Computed values

Q: What does MACE-MPA-0 (machine-learned potential) give for Ga₂HgAgLa (space group F222, orthorhombic)?
A: The volume is 22 Å³ per atom.